Computed values

An In atom (with a share of the trapped electrons; neighbours O at 2.13, 2.15, 2.25 and 2.33 Å; nearest metal In at 2.96 Å; 1.65 Å from the defect) at an O vacancy (charge 0; the missing O was bonded to 3 In; nearest metals In at 1.7 Å, In at 1.9 Å, In at 2.0 Å, Zn at 3.1 Å and Zn at 3.4 Å) in a-InGaZnO₄ (low density, 4.75 g/cc) was studied in HSE06 ΔSCF on r²SCAN geometries (remark: not checked against measurements; a learned potential made the glass), where its In 3d chemical shift in binding energy, referenced to the average of all In sites in the defect-free film equals -0.64 eV.
C on O's site next to F on O's site in bixbyite In2O3 [Ia-3] (charge +1, atom: In with 4 O at 2.16 to 2.26 Å, 1 C at 2.20 Å and 1 F at 2.44 Å, 2.2 Å from the defect) was studied in r²SCAN ΔSCF (remark: such values missed their lab check, which had only other elements), where its In 3d core-level shift relative to the same site in the perfect crystal equals 0.05 eV, its In 3d XPS chemical shift vs. the mean of all indium sites in the defect-free crystal equals 0.01 eV, its In 3d BE shift due to initial-state effects, relative to the same lattice site in the pristine bulk equals 0.33 eV and its final-state contribution to the In 3d core-level shift relative to the same site in the perfect crystal equals -0.28 eV.